migration of the N atom deeper into Rh at its (110) surface (nitrogen at 1.6 atoms per nm², moving from its lowest energy minimum at depths up to 2.15 Å to its lowest at depths of 2.15 to 4.3 Å) was studied in r2SCAN+rVV10 on rescaled rev-vdW-DF2 geometries (remark: run without spin, though it may be magnetic), where its overall activation barrier Ea (not ZPE-corrected) equals 2.34 eV.

SnCl4 adsorbed on the clean, buckled-dimer Si(100)-p(2×2) surface (coverage 0.85 per nm², reacted: split into SnCl2 (on Si) and 2 × Cl (on Si), 2 Sn-Cl bonds opened) was studied in RPBE-D3//r2SCAN+rVV10 (remark: the same calculation in r2SCAN+rVV10 missed its lab check; other products may be lower), where its reactive adsorption energy from the gas (negative if exothermic) equals -4.91 eV.

the reaction Cu(hfac)(vtms)* → Cu(CF3C(O)CC(CF3)O)(vtms)* + H* on Al-terminated θ-CuAl2(001) (hfac: hexafluoroacetylacetonate, vtms: vinyltrimethylsilane, SiC5H12) was studied in RPBE//rev-vdW-DF2 (remark: this method puts whole depositions too far uphill), where its surface reaction energy ΔE, each adsorbate in its own cell equals 0.61 eV.

a single N2 molecule in an interstitial position in amorphous 1:2 Ga-Zn oxide (site beside a cavity, molecular N2 when q = 0, no metal–N bond at either end, n-type limit with EF at the CBM, vs. N2 gas) was studied in DD-PBE0 (remark: a learned potential made the glass; not checked against measurements; without dispersion; one site in one model), where its E_f (q = 0) equals 0.20 eV.

I_Si in Mo3Si(110) (Si-terminated, top-plane site) was studied in r2SCAN+rVV10 on rescaled rev-vdW-DF2 geometries (remark: the same calculation in rev-vdW-DF2 missed its lab check on pure metals), where its energy to replace one silicon atom with iodine, referred to gaseous HI less half a molecule of H2 and to solid silicon equals -0.17 eV and its segregation energy relative to the equivalent site 3.2 Å below the surface (negative if this site is favored) equals -5.23 eV.

Within r2SCAN+rVV10, Pca2₁ HfO2 with 6.25% C on the cation sites (stress-free, single Hf30C2O64 special quasirandom structure, collective polarization reversal through the nonpolar tetragonal intermediate) (remark: not checked against measurements; the tetragonal structure is no minimum here, so the path may pass by others) is found to have a ΔEsw (switching barrier) of 113.3 meV per formula unit, an energy difference between the reversed and initial states at fixed dopant positions of -2.8 meV per formula unit and a spontaneous polarization Ps (half the switched charge along c) of 50.4 μC cm⁻².

amorphous indium gallium zinc oxide (In:Ga:Zn = 3:1:1 in atomic ratio) with interstitial oxygen (at a site where it rests at charge 0 as a peroxide ion, with O bonded to Ga at 1.97 Å, In at 2.19 Å, and O bonded to Zn at 2.01 Å, In at 2.20 Å, Fermi level at the conduction band minimum, against ½O2) was studied in DD-PBE0 (remark: a learned potential made the glass; not checked against measurements, and a related check on crystals missed; one site in one model), where its E_f (q = 0) equals 0.88 eV and its E_f (q = -2) equals -0.54 eV.

Within LAK on r2SCAN geometries, an In atom (bonded to 6 O; 3.98 Å from the defect) at interstitial H (charge -1; as H on metal; nearest metals In at 1.9 Å, In at 1.9 Å, In at 2.4 Å, Zn at 2.7 Å and In at 3.0 Å) in amorphous InGaZnO_x (In/Ga/Zn molar ratio 10/1/1) (remark: such values missed their lab check, which had only other elements; a learned potential made the glass; usually not the lowest form at this charge; the sign means little, as η is near 1) is found to have a ¹¹⁵In nuclear quadrupole coupling constant (C_Q) of -112 MHz.